Compound  System  Theory  Remark  Base-10 logarithm of the per-site reverse rate constant in s⁻¹ at 300 °C and unit coverages
the reaction CH3CH2OH* + F* → CH3CH2O* + HF* on Rh(111) precovered with 9.9 F per nm²  1.01 nm² cell  harmonic transition-state theory on RPBE//rev-vdW-DF2  an adsorbed state may be short-lived  5.6